First-principles data

1. bare, unpassivated (110) In₀.₅Ga₀.₅As, surface Ga atom (bonded to 3 As, and to C of the adsorbate; 0.2 Å below the adsorbate-free surface's top heavy atom) beside reacted GaMe3 (split into C2H6Ga (on As) and CH3 (on Ga)), coverage = 0.69/nm2: r²SCAN+rVV10 (remark: the alloy is an ordered stand-in; other products may be lower) shortest Ga-As bond distance 2.46 Å, longest Ga-As bond distance 2.57 Å, Ga–C(ads) bond length 1.97 Å
2. bare, unpassivated (110) GaAs, surface Ga atom (bonded to 3 As, and to C of the adsorbate; 0.5 Å below the adsorbate-free surface's top heavy atom) beside intact adsorbed CO, coverage = 0.74/nm2: r²SCAN+rVV10 shortest Ga-As bond distance 2.42 Å, longest Ga-As bond distance 2.45 Å, Ga–C(ads) bond length 2.17 Å